When a neutral S monovacancy (site 2 of 6) in orthorhombic Pb5Mg3S8 (Amm2, No. 38) (32-atom cell, μ_i = μ_i(pure element)) is calculated with r²SCAN+rVV10, the E_form is 3.12 eV.